Calculated properties

A surface Pd atom (bonded to 9 Pd, and to N of the adsorbate; 0.1 Å above the adsorbate-free surface's top heavy atom; one of 4 alike) beside the adsorbed product of the step N2H4 → NH2* + NH2* (N2H4 dissociates at its N-N bond) on clean Pd(111) surface (coverage 0.95 per nm²) was studied in RPBE ΔSCF on r2SCAN+rVV10 geometries (remark: the product may have lower forms), where its Pd 3d5/2 core-level binding energy relative to EF (calibrated against one experimental peak) equals 335.51 eV and its EB(Pd 3d5/2) − EB(substrate Pd 3d5/2) equals 0.43 eV.